Simulation summary

1. polar orthorhombic (Pca21) HfO2 with La on 6.25% of the cation sites and Nb on 6.25% of the cation sites, (001) film at 0% biaxial strain, one quasi-random Hf28La2Nb2O64 cell, single domain, axis 1 the long one and 3 along the polarization as counted from fluorite: LDA (remark: not checked against measurements) piezoelectric constant e33 -1.65 C/m², piezoelectric constant e31 -1.48 C/m², piezoelectric constant e32 -1.35 C/m², piezoelectric constant e15 -0.17 C/m², piezoelectric constant e24 0.77 C/m²